formula	space group	system	method	remark	result
Fe4NiGa5	P4/mmm	-	LDA (VWN)	-	net moment 0.20 μB per atom
Sn3SeTe2	P-3m1	P3m1 order with 17% unlike pairs	DFT (LDA)	doubtful: it includes the strain energy of another functional's geometry	energy of formation -0.32 eV per atom
monoclinic La$_{4}$TaAs$_{2}$Te	P2/m, No. 10	-	DFT-r2SCAN	-	density 6.837 g/cm³; mean distance to the nearest neighbour 3.008 Å; lattice constant a 7.699 Å; lattice constant b 4.296 Å; lattice constant c 7.792 Å; β of the conventional cell 107.1 °
Ca2Pt2GaSn3	Cm	at 0.5 GPa	DFT-PBEsol	-	volume 21.3 Å³ per atom
triclinic C$_{10}$H$_{12}$As$_{2}$O$_{4}$	P$\bar{1}$, No. 2	-	r2SCAN+D3(BJ)	doubtful	lattice constant c 8.537 Å
tetragonal BaAg$_{2}$CuF$_{8}$	I$\bar{4}$, No. 82	-	DFT-r2SCAN	-	net moment 0.08 μB per atom
Ru3Zn	Imm2	-	PBEsol+DMFT	-	largest lasting moment of a d shell in the paramagnet 0.175 μB; largest instantaneous moment of a d shell 1.562 μB; mass enhancement of the quasiparticles 1.237
monoclinic Li$_{4}$CrFe$_{3}$O$_{8}$	P2/m, No. 10	-0.8% isotropic strain within the (001) plane	DFT-PBEsol	doubtful	volume 8.0 Å³ per atom